Simulation summary

(CH₃)₂NNH₂ on Mo(110) was studied in RPBE//rev-vdW-DF2 (remark: the same calculation in rev-vdW-DF2 missed its lab check), where its adsorption energy ΔE_ads (exothermic negative) equals -0.61 eV and its formation energy relative to CH₄(g), NH₃(g) and H₂(g) equals 3.30 eV.